Relaxed structures from a DFT study of one triplet O2 molecule in silicon-rich hydrogenated amorphous silicon nitride (SiN:H) with 13% H (modelled as Si52N56H16)

They can include metastable forms, forms that only their symmetry keeps from distorting, and reference structures, such as a clean host or a free molecule. Many lattices were held, and may come from another functional. Learned potentials proposed many of the starting structures, and made any amorphous part.

A cell of the film with one added O2 (16 H, 56 N, 2 O and 52 Si atoms, net moment 2 μB), relaxed in r2SCAN+rVV10:
126
Lattice="10.9977 -0.0205 -0.093 -0.0211 11.4647 -0.0557 -0.0921 -0.0551 11.6884" pbc="T T T"
N 9.826 7.192 -0.096
N 7.2 10.763 -0.039
Si 2.027 4.709 0.124
N 1.178 1.127 0.284
Si 5.155 3.739 0.314
N 2.97 8.427 0.263
Si 8.829 11.138 0.36
Si 5.83 11.382 0.817
N 8.831 1.362 0.913
Si 7.418 5.649 0.897
Si 7.765 2.759 0.982
Si 8.788 8.191 0.962
Si 4.548 8.561 0.955
H 4.42 2.713 1.094
N 8.642 4.289 1.063
Si 1.526 8.299 1.229
N 0.935 9.944 1.206
N 5.749 5.123 1.29
N 3.021 4.784 1.647
N 9.268 9.805 1.571
N 4.876 10.148 1.618
Si 1.072 1.545 1.956
N 7.984 6.963 1.985
N 0.745 3.295 2.096
Si 10.131 4.112 2.138
Si 4.433 5.754 2.202
N 4.308 7.498 2.333
Si 10.746 10.249 2.341
N 10.843 0.503 2.542
N 6.867 2.609 2.521
Si 9.391 1.33 2.563
Si 6.6 0.93 2.866
Si 2.177 3.917 2.933
N 10.257 5.671 2.861
N 1.583 7.736 2.853
Si 4.249 10.905 3.071
N 9.475 2.929 3.187
N 8.205 0.465 3.397
Si 8.662 6.235 3.418
Si 2.697 1.117 3.58
Si 3.153 8.08 3.573
Si 0.668 6.447 3.69
H -0.043 9.605 3.727
Si 7.891 3.28 3.778
N 7.529 4.949 3.903
N 4.579 5.409 3.877
N 3.043 2.787 4.038
N 1.768 5.174 3.973
N 3.527 9.662 4.023
N 5.497 0.32 4.082
H 6.687 8.267 4.492
Si 6.008 5.106 4.781
Si 3.154 5.655 4.829
N 8.952 7.147 4.883
N 2.275 0.319 5.122
Si 8.429 0.758 5.061
N 2.957 7.297 5.11
N 7.885 2.403 5.276
H 9.84 0.613 5.438
N 5.51 3.602 5.505
Si 3.799 3.198 5.613
Si 10.52 6.565 5.586
Si 7.404 7.569 5.589
Si 3.069 10.324 5.563
N 7.42 11.006 5.697
Si 5.826 0.068 5.797
H 9.49 9.587 5.75
H 10.2 5.162 5.986
H -0.066 10.647 6.037
H 0.68 2.153 6.139
N 6.43 6.225 6.052
N 3.226 4.726 6.203
Si 6.714 2.845 6.446
Si 1.807 1.275 6.507
N 4.534 10.607 6.45
Si 2.206 7.665 6.615
N 2.063 9.364 6.614
Si 8.41 10.023 6.625
N 6.068 1.377 6.934
N 3.244 2.161 6.907
N 0.561 7.161 6.982
N 7.598 8.552 6.98
Si 0.64 10.219 7.229
N 7.043 3.997 7.705
Si 3.897 5.319 7.662
Si 6.213 5.549 7.66
N 1.413 0.209 7.836
O 9.751 2.431 7.764
N 3.233 6.928 7.802
N 8.847 11.009 7.985
H 8.19 0.285 8.209
Si 4.57 10.496 8.227
H 7.893 3.951 8.257
N 10.673 9.293 8.313
Si 6.894 8.323 8.5
Si 5.608 1.122 8.578
Si 3.661 2.45 8.604
Si 0.005 7.618 8.583
H 9.769 6.808 8.725
N 5.227 8.907 8.669
O 9.328 2.402 8.919
N 3.48 4.133 8.871
N 6.798 6.65 8.934
Si 3.98 7.752 9.118
Si 2.478 11.407 9.119
Si 9.394 10.041 9.286
H 6.793 1.251 9.465
N 7.951 9.049 9.659
N 2.681 1.596 9.754
H 0.282 2.669 10.041
N 0.998 7.499 10.009
N 4.484 6.357 10.13
Si 2.303 8.665 10.341
N 1.759 10.336 10.267
Si 3.725 4.838 10.43
H 6.749 2.853 10.474
Si 6.128 6.589 10.631
H 9.204 7.013 10.725
Si 1.498 2.35 10.833
N 9.941 10.777 10.778
Si 7.205 9.05 11.241
N 6.506 2.886 11.457
Si 0.419 6.752 11.522
N 5.743 8.165 11.469
Si 0.646 10.894 11.462
H 4.891 0.568 11.582

A cell of the film with one added O2 (16 H, 56 N, 2 O and 52 Si atoms, net moment 2 μB), relaxed in r2SCAN+rVV10:
126
Lattice="11.427 0.189 -0.0512 0.1882 11.3242 -0.0172 -0.0513 -0.0174 10.9623" pbc="T T T"
Si 4.644 7.607 0.089
N 8.736 6.059 0.191
Si 8.22 1.479 0.275
Si 3.304 2.587 0.275
N 8.814 8.894 0.327
Si 0.958 10.757 0.296
H 0.304 3.417 0.441
N 0.672 5.687 0.395
Si 5.489 0.418 0.791
Si 8.703 4.446 0.789
Si 2.359 5.759 0.808
N 6.6 1.735 1.048
N 11.352 9.658 0.983
N 3.786 1.017 1.145
N 3.177 4.141 1.198
Si 8.733 7.408 1.256
Si 8.382 10.23 1.373
N 6.617 10.3 1.423
Si 6.334 5.933 1.495
H 3.593 9.918 1.493
N 8.886 0.486 1.554
N 7.169 4.441 1.594
N 4.709 8.244 1.721
Si 2.772 11.113 1.653
N 9.983 4.458 1.926
Si 11.164 5.733 1.85
N 7.217 7.36 2.005
N 10.282 7.256 2.1
Si 6.755 2.932 2.322
N 2.396 6.712 2.328
Si 6.251 8.804 2.252
N 4.971 5.764 2.519
Si 10.706 8.897 2.476
Si 4.082 4.334 2.702
Si 3.997 7.144 2.823
N 9.083 9.523 2.813
N 8.298 2.601 3.225
Si 8.993 0.979 3.296
N 5.282 3.164 3.251
N 2.134 11.064 3.309
Si 1.473 5.715 3.432
Si 9.32 4.045 3.473
H 3.983 1.215 3.613
N 10.694 0.966 3.78
N 2.844 4.707 3.904
H 8.488 5.142 3.945
N 0.194 9.031 3.941
N 6.547 9.154 3.934
Si 0.615 10.727 4.097
Si 2.728 0.911 4.287
Si 8.202 9.645 4.276
N 1.664 2.25 4.405
N 4.203 7.662 4.433
N 10.674 3.893 4.51
N 8.301 11.38 4.582
Si 11.397 2.322 4.664
N 0.548 6.268 4.843
H 5.793 1.304 5.016
Si 5.426 2.731 4.961
H 4.156 6.831 5.036
Si 2.516 3.609 5.122
O 7.024 6.172 5.108
Si 5.318 8.843 5.069
Si 0.555 7.938 5.325
H 0.904 10.856 5.537
H 6.509 3.508 5.606
N 3.944 2.984 5.828
Si 11.369 5.035 5.75
N 3.076 0.438 5.902
O 7.554 5.646 6.083
Si 3.912 10.244 6.189
Si 8.045 0.337 6.335
N 1.444 4.167 6.311
Si 9.131 8.771 6.306
N 11.22 2.128 6.373
H 4.916 5.987 6.405
N 10.804 8.352 6.52
N 5.924 8.342 6.641
Si 2.393 8.661 6.666
Si 3.211 1.813 6.911
H 8.374 7.658 6.892
N 8.896 10.253 7.143
Si 9.727 1.842 7.189
N 6.561 0.13 7.334
Si 1.124 2.726 7.283
Si 4.967 7.053 7.442
N 3.297 7.5 7.723
Si 6.142 9.767 7.662
N 1.423 9.643 7.844
N 4.511 10.236 7.818
H 11.216 0.309 7.945
N 9.148 3.296 7.926
Si 11.516 8.769 8.043
Si 10.521 4.402 8.068
N 10.355 0.71 8.335
N 3.911 1.584 8.417
Si 9.448 10.795 8.709
N 0.476 3.248 8.809
H 3.64 4.777 8.817
N 4.594 4.424 8.894
N 0.851 7.232 8.928
H 6.795 9.279 8.893
Si 6.608 0.731 8.97
N 6.456 2.44 9.019
N 7.339 5.049 8.999
N 10.127 5.735 9.042
H 8.125 7.546 9.04
Si 7.864 3.423 9.095
Si 4.08 11.292 9.079
Si 5.737 5.675 9.237
N 10.404 9.47 9.173
Si 2.492 7.663 9.272
Si 4.748 2.785 9.373
Si 8.523 6.203 9.46
Si 2.182 9.94 9.485
N 8.117 0.361 9.79
H 10.894 1.031 9.867
N 5.347 0.115 10.033
Si 11.237 6.68 10.024
H 4.813 8.688 10.098
Si 0.86 2.499 10.436
N 3.102 6.783 10.63
N 0.104 0.956 10.741
N 8.636 3.063 10.679
Si 10.386 8.75 10.714
N 5.756 6.341 10.842

A cell of the film with one added O2 (16 H, 56 N, 2 O and 52 Si atoms, net moment 2 μB), relaxed in r2SCAN+rVV10:
126
Lattice="11.427 0.189 -0.0512 0.1882 11.3242 -0.0172 -0.0513 -0.0174 10.9623" pbc="T T T"
Si 4.592 7.58 0.028
N 8.73 8.872 0.12
Si 3.314 2.528 0.23
N 8.701 6.064 0.155
Si 0.961 10.713 0.171
N 0.63 5.68 0.324
H 10.785 1.38 0.441
Si 8.141 1.595 0.489
H 0.31 3.331 0.488
Si 2.322 5.737 0.728
Si 8.677 4.484 0.814
N 11.288 9.662 0.754
Si 5.437 0.428 0.895
Si 8.356 10.41 0.994
N 3.154 4.107 1.119
N 3.715 1.014 1.184
N 6.527 1.788 1.229
Si 8.706 7.48 1.175
Si 6.312 5.954 1.424
N 6.589 10.351 1.454
N 9.062 0.654 1.609
N 7.151 4.48 1.619
N 4.69 8.239 1.649
H 3.608 9.927 1.692
Si 2.725 11.084 1.654
Si 11.139 5.765 1.788
N 7.183 7.382 1.909
N 9.947 4.513 1.978
N 10.274 7.281 2.001
Si 6.239 8.827 2.176
N 2.382 6.687 2.256
Si 10.664 8.939 2.289
Si 6.712 3.015 2.42
N 4.933 5.758 2.421
N 9.031 9.517 2.496
Si 4.054 4.326 2.624
Si 3.984 7.137 2.748
Si 8.972 1.124 3.194
N 8.289 2.724 3.29
N 5.245 3.22 3.303
Si 1.477 5.664 3.337
N 2.009 11.16 3.281
H 3.973 1.188 3.619
Si 9.329 4.132 3.555
N 2.833 4.665 3.839
N 0.148 9.037 3.805
N 6.553 9.107 3.877
Si 8.205 9.665 3.979
H 8.52 5.228 4.14
Si 0.603 10.681 4.138
N 10.55 0.95 4.167
Si 2.722 0.903 4.304
N 8.323 11.398 4.257
N 4.205 7.624 4.37
N 1.673 2.249 4.48
N 10.683 3.886 4.598
N 0.615 6.229 4.747
Si 11.439 2.358 4.854
Si 5.454 3.502 5.035
H 4.097 6.79 4.961
Si 5.386 8.718 5.047
Si 2.544 3.628 5.125
H 5.693 4.951 5.161
Si 0.631 7.9 5.161
O 5.792 0.395 5.339
H 6.652 2.825 5.534
Si 9.139 0.455 5.588
H 0.938 10.727 5.567
N 3.991 3.035 5.837
Si 11.428 5.089 5.763
N 3.102 0.407 5.916
Si 9.286 8.778 5.902
Si 4.08 10.237 6.167
N 1.5 4.216 6.327
N 10.849 8.14 6.334
O 6.304 0.84 6.391
H 4.673 5.857 6.357
N 9.515 10.39 6.477
N 11.362 2.124 6.56
N 5.925 8.111 6.606
Si 2.446 8.681 6.577
H 8.349 8.051 6.785
Si 3.303 1.821 6.891
Si 9.794 1.902 7.244
Si 1.254 2.8 7.361
Si 4.881 6.885 7.39
N 3.281 7.518 7.682
N 1.382 9.585 7.695
N 4.837 10.274 7.723
N 9.186 3.363 7.889
Si 11.483 8.681 7.865
Si 6.234 9.293 7.895
Si 10.548 4.451 8.034
N 7.491 10.454 8.204
Si 9.233 10.552 8.164
N 4.003 1.49 8.369
N 9.617 0.789 8.496
N 0.525 3.326 8.843
H 3.71 4.46 8.796
N 0.817 7.198 8.833
N 4.694 4.202 8.891
H 8.051 7.42 8.894
N 10.265 9.377 8.863
N 6.62 2.118 9.041
N 7.312 4.92 8.988
N 10.093 5.739 9.008
Si 4.168 11.204 8.99
Si 7.908 3.302 9.096
H 6.261 8.428 9.073
Si 5.71 5.552 9.194
Si 2.437 7.658 9.206
Si 6.786 0.356 9.347
Si 2.151 9.961 9.303
H 10.134 0.954 9.372
Si 4.898 2.562 9.385
Si 8.472 6.124 9.419
Si 11.193 6.702 9.96
H 4.639 8.699 10.08
N 5.453 11.371 10.129
Si 0.868 2.494 10.404
N 7.96 0.168 10.528
Si 10.266 8.774 10.474
N 3.053 6.76 10.552
N 8.625 3.078 10.724
N 0.038 0.956 10.766
N 5.712 6.318 10.759

A cell of the film with one added O2 (16 H, 56 N, 2 O and 52 Si atoms, net moment 2 μB), relaxed in r2SCAN+rVV10:
126
Lattice="11.099 -0.0398 -0.0153 -0.0393 11.3021 -0.1179 -0.0156 -0.1183 11.2209" pbc="T T T"
N 1.465 7.099 -0.061
Si 3.175 7.549 -0.083
Si 8.303 7.888 -0.062
Si 0.856 5.429 0.034
N 7.558 9.417 -0.02
Si 10.632 1.589 0.253
Si 1.651 2.605 0.31
N 9.956 8.069 0.432
N 10.34 5.092 0.538
Si 3.586 4.785 0.567
N 5.033 10.094 0.572
N 1.925 4.321 0.829
Si 0.825 10.463 0.843
N 9.297 2.567 0.856
N 4.088 6.415 0.936
H 4.392 1.183 1.005
Si 7.457 6.05 1.032
Si 3.539 9.43 1.107
N 2.482 10.802 1.059
H 5.299 3.329 1.341
Si 6.51 9.605 1.312
N 10.916 0.373 1.434
Si 2.987 1.124 1.416
N 4.328 3.598 1.469
Si 5.497 6.569 1.979
H 6.218 1.465 2.073
Si 10.445 8.267 2.061
Si 10.022 5.51 2.229
N 0.665 9.402 2.168
H 7.126 10.639 2.168
N 6.396 8.155 2.326
N 8.472 6.275 2.441
N 0.058 6.807 2.523
Si 9.305 2.559 2.715
N 3.278 8.594 2.655
N 2.819 1.729 3.019
Si 3.649 3.203 3.012
N 9.202 8.837 3.127
Si 10.725 0.676 3.205
N 10.096 4.067 3.231
Si 7.873 7.737 3.348
Si 1.918 9.411 3.405
Si 6.182 1.714 3.529
N 5.005 6.079 3.567
H 6.225 10.765 3.651
N 7.816 2.467 3.753
N 5.116 3.041 3.872
Si 3.763 7.384 3.854
N 2.327 6.348 4.033
H 7.976 5.023 4.073
Si 0.765 6.988 4.068
N 5.579 0.119 4.163
N 2.674 10.706 4.242
Si 1.998 0.956 4.311
Si 9.598 10.143 4.277
Si 2.464 4.668 4.373
Si 5.183 4.597 4.627
N 1.074 8.581 4.665
H 8.288 10.628 4.811
Si 7.877 3.82 4.892
Si 10.544 4.405 4.914
N 10.642 6.136 4.931
Si 4.29 10.406 4.885
N 4.329 8.597 5
N 1.073 3.91 5.199
N 3.734 4.777 5.515
N 6.436 4.173 5.732
N 2.426 1.592 5.885
Si 7.463 7.924 5.871
N 9.242 3.85 5.98
Si -0.006 9.171 5.98
N 6.202 6.804 6.234
Si 10.328 6.923 6.382
Si 5.076 8.097 6.49
N 6.473 9.193 6.545
H 10.948 1.378 6.641
Si 1.493 2.88 6.555
N 4.444 10.944 6.561
H 4.797 2.242 6.826
N 8.813 7.577 6.874
H 7.018 0.454 6.971
Si 3.759 1.202 7.007
Si 6.344 5.292 6.991
Si 3.334 5.12 7.096
N 0.138 2.155 7.313
H 1.174 10.742 7.348
Si 6.064 10.674 7.271
N 10.554 5.523 7.449
N 0.299 10.22 7.462
N 2.505 3.729 7.636
N 2.264 6.452 7.603
Si 9.256 4.413 7.693
N 4.856 5.289 7.838
H 8.994 1.222 7.851
N 7.649 4.969 8.061
Si 3.341 7.781 8.107
H 2.542 9.009 8.3
Si 0.724 6.091 8.463
Si 9.198 7.951 8.529
Si 10.098 1.889 8.585
O 6.744 2.23 8.744
N 10.884 7.463 9.005
N 9.139 9.639 8.955
N 6.154 10.489 9.027
Si 10.726 10.414 9.106
H 2.196 11.044 9.149
N 9.574 3.421 9.22
Si 3.186 0.879 9.296
Si 2.432 3.836 9.32
O 5.867 2.737 9.439
Si 4.876 5.772 9.478
N 1.047 4.849 9.611
Si 7.266 5.654 9.606
N 8.153 7.14 9.566
N 4.019 7.295 9.628
N 10.572 0.774 9.826
Si 7.746 10.305 9.808
N 2.335 2.267 9.943
N 3.8 4.583 10.106
Si 5.114 11.124 10.346
H 8.149 0.355 10.363
N 0.524 9.73 10.47
Si 0.196 8.041 10.59
Si 9.233 3.846 10.95
N 7.741 4.703 11.012
H 6.017 0.872 11.059

A cell of the film with one added O2 (16 H, 56 N, 2 O and 52 Si atoms, net moment 2 μB), relaxed in r2SCAN+rVV10:
126
Lattice="11.099 -0.0398 -0.0153 -0.0393 11.3021 -0.1179 -0.0156 -0.1183 11.2209" pbc="T T T"
N 1.472 7.11 -0.075
Si 8.304 7.876 -0.073
Si 0.862 5.438 0.022
N 7.561 9.405 -0.022
Si 10.631 1.592 0.252
Si 1.646 2.614 0.303
N 9.963 8.051 0.401
N 10.346 5.09 0.525
Si 3.594 4.779 0.557
N 5.044 10.133 0.583
N 9.295 2.573 0.843
N 1.929 4.329 0.815
Si 0.825 10.461 0.824
N 4.086 6.412 0.926
H 4.38 1.192 1.022
Si 7.453 6.038 1.019
N 2.481 10.805 1.046
Si 3.552 9.443 1.1
Si 6.517 9.607 1.312
N 10.921 0.371 1.42
Si 2.97 1.13 1.415
H 5.284 3.316 1.359
N 4.317 3.599 1.481
Si 5.495 6.568 1.967
Si 10.465 8.238 2.023
H 6.193 1.465 2.063
N 0.672 9.386 2.134
Si 10.029 5.497 2.215
H 7.143 10.63 2.177
N 6.396 8.148 2.313
N 8.471 6.246 2.422
N 0.076 6.784 2.499
N 3.283 8.6 2.645
Si 9.29 2.568 2.689
N 2.778 1.737 3.017
Si 3.619 3.206 3.016
N 9.221 8.78 3.081
Si 10.689 0.653 3.181
N 10.105 4.058 3.222
Si 7.878 7.713 3.325
Si 1.915 9.416 3.383
Si 6.161 1.73 3.516
N 5.003 6.085 3.557
N 7.785 2.538 3.692
H 6.239 10.783 3.691
Si 3.764 7.392 3.849
N 5.085 3.038 3.879
N 2.325 6.361 4.036
H 8.018 5.08 4.094
Si 0.761 6.993 4.052
N 5.577 0.137 4.174
Si 9.568 10.093 4.214
N 2.667 10.711 4.226
Si 1.969 0.951 4.314
Si 2.453 4.679 4.38
Si 5.171 4.604 4.612
N 1.058 8.594 4.641
H 8.194 10.442 4.673
Si 7.882 3.86 4.875
Si 10.542 4.41 4.906
N 10.634 6.142 4.91
Si 4.278 10.413 4.882
N 4.329 8.604 4.994
N 1.065 3.922 5.216
N 3.732 4.792 5.507
O 9.74 0.971 5.552
N 6.435 4.198 5.706
O 8.553 1.175 5.848
N 2.405 1.593 5.886
Si 7.465 7.946 5.86
N 9.241 3.877 5.977
Si -0.028 9.171 5.956
N 6.209 6.826 6.235
Si 10.327 6.924 6.367
Si 5.08 8.114 6.485
N 6.475 9.223 6.54
Si 1.486 2.888 6.569
N 4.405 10.931 6.565
H 4.795 2.228 6.837
N 8.812 7.578 6.864
H 0.234 1.166 7.038
Si 3.739 1.2 7.007
Si 6.343 5.305 6.977
H 6.892 0.536 7.096
Si 3.338 5.134 7.088
Si 6.016 10.677 7.301
N 0.221 2.121 7.426
N 10.56 5.527 7.437
N 0.296 10.22 7.453
H 1.285 10.496 7.451
N 2.524 3.741 7.628
N 2.267 6.467 7.588
Si 9.251 4.429 7.687
N 4.859 5.304 7.826
H 8.949 1.281 7.965
N 7.636 4.953 8.053
Si 3.351 7.782 8.105
H 2.556 9.009 8.32
Si 0.732 6.098 8.447
Si 9.197 7.951 8.518
Si 10.103 1.92 8.625
N 9.123 9.643 8.938
N 10.886 7.467 8.984
Si 10.706 10.419 9.102
N 6.119 10.458 9.05
N 9.585 3.459 9.222
H 2.181 11.048 9.155
Si 3.17 0.882 9.295
Si 2.445 3.837 9.31
Si 4.884 5.765 9.472
N 1.069 4.864 9.598
Si 7.263 5.646 9.597
N 8.154 7.132 9.552
N 4.021 7.284 9.624
N 10.561 0.772 9.841
Si 7.727 10.293 9.804
N 2.334 2.272 9.943
N 3.837 4.549 10.098
Si 5.103 11.155 10.346
H 8.121 0.348 10.351
N 0.521 9.733 10.449
Si 0.203 8.042 10.565
Si 9.234 3.856 10.939
H 5.982 0.962 10.994
N 7.733 4.694 11
Si 3.168 7.436 11.134
